DFT results

1. rhombohedral YPtAuZn (R3m): r2SCAN K_0 106 GPa
2. monoclinic Rb₂Ag₂ThTe₄ (C2/m): r2SCAN+rVV10 electron effective mass 0.64 m_0
3. LiPrTiO4 (P4/nmm): r2SCAN closest Ti–O contact distance 1.78 Å, closest Li–O contact distance 2.00 Å, closest Pr–O contact distance 2.38 Å
4. monoclinic LiBa₂AlS₄ (P2₁/m): r2SCAN+rVV10 shear modulus 24.6 GPa, Young's modulus 63.1 GPa, lateral contraction ratio ν 0.28, density 3.69 g/cm³, bulk modulus 47.6 GPa, universal anisotropy factor A_U 1.0
5. Sc3Co (P212121): r2SCAN EFG V_zz (Co) 5.95 ×10²¹ V/m², electric field gradient asymmetry η at the cobalt nucleus 0.53, Co quadrupolar coupling magnitude 60.4 MHz, highest-frequency Co NQR line 12.6 MHz
6. tetragonal La₂MgZn₄Ga₃ (P4̄m2): r2SCAN atomic volume 20.1 Å^3/atom
7. rhombohedral V₂PtN (R3̄m): r2SCAN avg. Bader vol. (V) 8.7 Å^3, avg. Bader vol. (Pt) 19.8 Å^3, avg. Bader vol. (N) 9.4 Å^3
8. rhombohedral Sc₄Ru₃Al (R3̄m): r2SCAN closest Sc–Ru contact distance 2.69 Å, closest Sc–Al contact distance 2.84 Å
9. tetragonal SrNi₂Zn₂ (I4/mmm): r2SCAN volume-normalized absorption cross section of a small nanosphere in water (400–700 nm) 17 μm²/μm³, volume-normalized absorption cross section of a small nanosphere in water (700–1350 nm) 4.9 μm²/μm³
10. MgRh5Zn4 (P4/mmm): r2SCAN shear modulus 79.8 GPa, Young's modulus 208 GPa, lateral contraction ratio ν 0.30, density 9.79 g/cm³, bulk modulus 177 GPa, universal anisotropy factor A_U 0.57
11. rhombohedral Tl₆WO₁₂ (R3̄): r2SCAN shifted to the HSE06 gap long-wavelength limit of the optical refractive index n_∞ 2.49, electronic contribution to the dielectric constant 6.18, optical constant n at 589 nm 2.81, optical birefringence (λ → ∞) 0.094, birefringence value (Δn) at λ = 589 nm 0.067, direct absorption edge (α = 1 μm⁻¹) 1.80 eV
12. orthorhombic Fr₂MnPo₂ (Ibam): r2SCAN + SOC local orbital moment on Mn for spin quantisation along the a axis 0.070 μ_B, orbital moment μ_L of Mn for b-axis magnetisation 0.068 μ_B
13. tetragonal germanium(IV) fluoride (GeF₄) (I4/mmm): r2SCAN+rVV10 conduction-band density-of-states effective mass 0.67 m_0, effective conduction band density of states (300 K) 1.4e+19 per cm³, m_h 2.9 m_0, m_dh* 5.4 m_0, N_V (300 K) 3.2e+20 per cm³, energy separation between the two highest valence bands 0.12 eV
14. orthorhombic La₂TiO₅: r2SCAN electron effective mass m_e* along the b direction 1.6 m_0, electron m* (∥ c) 2.4 m_0
15. triclinic C₉H₁₂LiNO₃ (P1̄): r2SCAN+rVV10 average Li Bader charge 0.91 e, average C Bader charge 0.41 e, average O Bader charge -1.27 e, average N Bader charge -1.34 e, average H Bader charge 0.05 e
16. orthorhombic PdAgAu₆ (Amm2): r2SCAN plasma frequency 7.17 eV, square root of the mean-square Fermi velocity 10.5 ×10⁵ m/s, resistivity–mean free path product (ρλ) 10.5 ×10⁻¹⁶ Ω m², plasma frequency along the direction where it is lowest 7.13 eV, ω_p,max 7.24 eV, best-axis ρλ 10.2 ×10⁻¹⁶ Ω m²